Simulation summary

NiO in P4/nmm
functional: rev-vdW-DF2
density: 5.973 g/cm3
average nearest-neighbour interatomic distance: 1.901 Å
length of lattice vector a: 3.718 Å
length of lattice vector c: 3.003 Å
mean distance between the nickel site and the 4 closest atoms: 1.901 Å
measured: NiO (Fm-3m): density = 6.8 g/cm³ (theoretical density)